optB88-vdW//rev-vdW-DF2 run on reaction of MoO2Cl2 gas with 3 CH3OH gas to form solid molybdenum, 3 HCHO(g), 2 HCl(g) and 2 H2O(g) (remark: this method missed its lab check, putting depositions too far uphill) finished: reaction energy (electronic) = 4.18 eV, Δ_rG at 200 °C, p_i = 1 bar for every gas = 1.83 eV, Δ_rG at 300 °C, p_i = 1 bar for every gas = 1.43 eV, Δ_rG at 400 °C, p_i = 1 bar for every gas = 1.03 eV
RPBE//rev-vdW-DF2 run on reaction Ru(acac)2(CO)2(g) + 6 (CH3)2NNH2(g) → Ru(s) + 6 CH3NCH2(g) + 6 HCN(g) + 6 CO(g) + 13 H2(g), acac: acetylacetonate (remark: this method missed its lab check, putting depositions too far uphill) finished: reaction energy (electronic) = 15.49 eV, Δ_rG at 200 °C, p_i = 1 bar for every gas = -5.10 eV, Δ_rG at 300 °C, p_i = 1 bar for every gas = -8.56 eV, Δ_rG at 400 °C, p_i = 1 bar for every gas = -12.04 eV